Computed values

r²SCAN gives Cu2Cr3TiSe8 (R-3m) a plasma frequency ω_p of 2.02 eV, a √⟨v_F²⟩ of 3.19 ×10⁵ m/s, a figure of merit ρ_0λ of 40.4 ×10⁻¹⁶ Ω m², a minimum unscreened plasma frequency of 1.98 eV, a largest principal plasma frequency of 2.10 eV and a product of resistivity and electron mean free path along the most favourable axis of 35.9 ×10⁻¹⁶ Ω m².
r2SCAN+rVV10 predicts that LaBiCl6 (C2/m) has a hole DOS effective mass of 2.2 m0, a N_v at 300 K of 8e+19 cm^-3 and a splitting of the top two valence bands of 0.43 eV.